Calculated properties

gaseous Cr(C7H9O2)3 (C7H9O2 has SMILES CC(=O)C1=C([O-])CCC1) (from the crystal with space group P21/c, 4 formula units per primitive cell, hypothetical packing copied from the Al analogue) was studied in r2SCAN on geometries relaxed in each spin, where its S = 1/2 − S = 3/2 energy difference equals 108 kJ/mol.